BiSbSTe2 in Cm, uniaxial strain ε = -1% along [010] by r2SCAN+D3(BJ) -> atomic volume 30.8 Å3/atom
AlB4N5 in R3m, under 5 GPa pressure by GFN1-xTB (tight binding) -> atomic volume 6.8 Å3/atom
Ba2AgAuAs2 in P-6m2 by DFT-LDA -> atomic volume 26.0 Å3/atom
Mg3BeN2O in P4/mmm by rSCAN -> atomic volume 10.1 Å3/atom